{"compound": "monoclinic TiTa2Nb2", "space_group": "C2/m, no. 12", "system": "face: (4 0 -1)", "method": "DFT-r2SCAN", "E_surf of the energetically most favourable (40−1) termination [J/m²]": 2.15, "Φ_(40−1) (most stable termination) [eV]": 4.56}